Simulation summary

Q: What does r2SCAN give for the Ge(Al)–V(O) complex in α-aluminium oxide in R-3c (minimum-energy configuration at every charge state) (remark: the supercell may bias an open shell's anisotropy; not checked against measurements)?
A: The slope of the formation energy with tensile biaxial strain in the (001) plane (charge 0) is -118 meV/%, the slope of the formation energy with tensile strain under uniaxial stress along [100] (charge 0, minimum over orientations) is -60 meV/% and the slope of the formation energy with tensile strain under uniaxial stress along [100] (charge 0, maximum over orientations) is -12 meV/%.